HSE06 run on LaNb₂Al₄(1 0 0) surface (I4/mmm, No. 139), 14.0 Å slab (remark: doubtful: it includes the strain energy of another functional's geometry) finished: E_surf = 1.65 J/m^2
r²SCAN run on ZrNbGa(1 0 0) surface (P4/nmm, No. 129), 5.7 Å slab finished: E_surf = 2.27 J/m^2
optB88-vdW run on SrS2 (C2/c), (010) surface, 9.0 Å film (remark: doubtful: it includes the strain energy of another functional's geometry) finished: E_surf = 0.90 J/m^2
HISS+SOC run on thorium chloride(1 0 1) surface (I4₁/a, No. 88), 11.5 Å slab (remark: doubtful: it includes the strain energy of another functional's geometry) finished: E_surf = 0.11 J/m^2
r2SCAN+SOC run on TiGa₂F₈(0 1 0) surface (C2/m, No. 12), 10.3 Å slab (remark: doubtful: it includes the strain energy of another functional's geometry) finished: E_surf = 0.41 J/m^2
PET-OMat-S (machine-learned potential) run on Mg₂AuSn(1 1 0) surface (P4/mmm, No. 123), 13.8 Å slab finished: E_surf = 0.59 J/m^2
mBEEF run on Mg4ZnSe5 (I-4m2), (100) surface, 8.3 Å film (remark: doubtful: it includes the strain energy of another functional's geometry) finished: E_surf = 0.48 J/m^2
PBEsol run on In₅AsSb₄(0 1 0) surface (Cm, No. 8), 9.1 Å slab finished: E_surf = 0.43 J/m^2
vdW-DF2 run on HfNbWC₃(11-20) surface (P3m1, No. 156), 7.9 Å slab (remark: doubtful: it includes the strain energy of another functional's geometry) finished: E_surf = 2.51 J/m^2
r2SCAN+SOC run on strontium monoxide(10-11) surface (P6₃/mmc, No. 194), 6.0 Å slab (remark: doubtful: it includes the strain energy of another functional's geometry) finished: E_surf = 1.05 J/m^2
HSE06 run on RhSn₂(1 0 1) surface (I4/mcm, No. 140), 6.4 Å slab (remark: doubtful: it includes the strain energy of another functional's geometry) finished: E_surf = 0.90 J/m^2
HSE06 run on Ba₂CaFeO₆(1 1 0) surface (Fm-3m, No. 225), 11.5 Å slab (remark: doubtful: it includes the strain energy of another functional's geometry) finished: E_surf = 0.87 J/m^2
PBEsol run on trizirconium tetranitride(11-20) surface (R-3m, No. 166), 3.4 Å slab finished: E_surf = 1.86 J/m^2
PBEsol run on TaPd2Zn (P4/mmm), (110) surface, 4.0 Å film finished: E_surf = 2.15 J/m^2
r²SCAN run on Sc₄Ag₂CuAl(11-20) surface (R-3m, No. 166), 9.5 Å slab finished: E_surf = 1.28 J/m^2
SevenNet-0 (machine-learned potential) run on YCuBC(1 0 0) surface (P4/nmm, No. 129), 7.1 Å slab finished: E_surf = 1.42 J/m^2